Simulation summary

gas-phase protolysis Ru(Me-amd)2(CO)2 + HCOOH → Ru(Me-amd)(HCOO)(CO)2 + HMe-amd, HMe-amd: N,N'-dimethylacetamidine, Me-amd: N,N'-dimethylacetamidinate / ωB97X-D3(BJ) / r_H–N (new bond in product 2): 1.00 angstrom / Mayer bond order between the newly bonded H and N atoms in the second product: 0.97
gas-phase protolytic ligand exchange between RhCl3 and (CH3)2NNH2 forming Rh(CH3N(CH3)NH)Cl2 and HCl / ωB97X-D3(BJ) / second reactant's reacting H–N bond length: 1.01 angstrom / MBO(H–N) for the reacting bond in the second reactant: 0.99